Simulation summary

crystal & symmetry & case & method & remark & result \\
\hline
CoPd3In2 & Cm & - & DFT-HSE06 & doubtful: it includes the strain energy of another functional's geometry & formation energy per atom -0.47 eV atom⁻¹ \\
Al3CeIn5Pd2 & Cm, no. 8 & under biaxial strain of +1.5% in the (100) plane & DFT-r2SCAN & - & magnetization M 0.10 μ_B/atom \\
ordered GeS0.25Se0.75 & Pm, no. 6 & [010] axis strained uniaxially by -1% & rev-vdW-DF2 & - & harmonic average of the effective mass of holes over crystal directions 0.406 m₀; strain energy 0.368 meV atom⁻¹; uniaxial stress (+ tensile, − compressive) -0.535 GPa \\
C6H10Cl4N4Sn & P-1 & - & MACE-MPA-0 (machine-learned potential) & doubtful: it includes the strain energy of another functional's geometry & formation energy per atom -0.27 eV atom⁻¹ \\